According to PET-OMat-S (machine-learned potential), Zr4AlIn [Cm] has a mean atomic volume of 21.6 A^3/atom.